aqueous conversion of [Zr(C2H5O2)(OH)3(H2O)] (octahedral, singlet, ligand bound by 1 alcohol O and 1 alcohol OH, protonated at coordinated alcohol O) to [Zr(C2H5O2)(OH)3(H2O)2] (octahedral, singlet, ligand bound by 1 alcohol O, protonated at alcohol O), balanced by liquid water; ligand, in any protonation state: ethylene glycol
functional: ωB97M-V/SMD//B3LYP-D4 with 12 explicit outer waters and a learned potential's vibrations
remark: not checked against measurements; unsure by about 10 kJ/mol
standard Gibbs energy change at 25 °C: 19.0 kJ/mol

aqueous conversion of [TaF5(H2O)2] (capped octahedral, singlet) to [TaF5(H2O)] (octahedral, singlet), H₂O(l) used to balance the equation
functional: r²SCAN-D4/SMD//B3LYP-D4 with no outer waters
remark: not checked against measurements
standard Gibbs energy change at 25 °C: -16.4 kJ/mol

aqueous conversion of [La(C2H3O2)(H2O)8]²⁺ (tricapped trigonal prismatic, singlet, ligand bound by 1 carboxyl O) to [La(C2H3O2)(H2O)7]²⁺ (dodecahedral, singlet, ligand bound by 1 carboxyl O), balanced by liquid water; ligand, in any protonation state: acetate
functional: r²SCAN-D4/SMD//B3LYP-D4 with no outer waters
remark: not checked against measurements
standard Gibbs energy change at 25 °C: 7.6 kJ/mol

aqueous conversion of [WO2(C2H3O2)(OH)2(H2O)]⁻ (distorted octahedral, singlet, ligand bound by 1 carboxyl O) to [WO2(C2H3O2)(OH)2]⁻ (trigonal bipyramidal, singlet, ligand bound by 1 carboxyl O), balanced by liquid water; ligand, in any protonation state: acetate
functional: ωB97M-V/SMD//B3LYP-D4 with no outer waters
remark: not checked against measurements
standard Gibbs energy change at 25 °C: -0.4 kJ/mol

aqueous conversion of [As(C6H4O2)(OH)] (trigonal pyramidal, singlet, ligand bound by 2 phenolic O) to [As(C6H5O2)(OH)2] (trigonal pyramidal, singlet, ligand bound by 1 phenolic O, protonated at phenolic O), balanced by liquid water; ligand, in any protonation state: catecholate
functional: r²SCAN-D4/SMD//B3LYP-D4 with no outer waters
remark: not checked against measurements
standard Gibbs energy change at 25 °C: 19.9 kJ/mol

aqueous conversion of [Hf(H3SiO4)(OH)(H2O)5]²⁺ (distorted pentagonal bipyramidal, singlet, ligand bound by 1 O, protonated at O ×3) to [Hf(H3SiO4)(OH)(H2O)4]²⁺ (octahedral, singlet, ligand bound by 1 O, protonated at O ×3), balanced by liquid water; ligand, in any protonation state: silicate
functional: ωB97M-V/SMD//B3LYP-D4 with no outer waters
remark: not checked against measurements
standard Gibbs energy change at 25 °C: 4.3 kJ/mol

aqueous conversion of [Hf(HPO4)(OH)2(H2O)3] (pentagonal bipyramidal, singlet, ligand bound by 2 phosphoryl O, protonated at phosphoryl O) to [Hf(H2PO4)(OH)3(H2O)2] (octahedral, singlet, ligand bound by 1 phosphoryl O, protonated at phosphoryl O ×2), balanced by liquid water; ligand, in any protonation state: phosphate
functional: r²SCAN-D4/SMD//B3LYP-D4 with no outer waters
remark: not checked against measurements
standard Gibbs energy change at 25 °C: -1.9 kJ/mol

the aqueous conversion of [FeF2(H2O)4] (octahedral, quintet) to [FeF2(H2O)2] (tetrahedral, quintet), balanced by liquid water
functional: r²SCAN-D4/SMD//B3LYP-D4 with no outer waters
remark: not checked against measurements
standard Gibbs energy change at 25 °C: 11.9 kJ/mol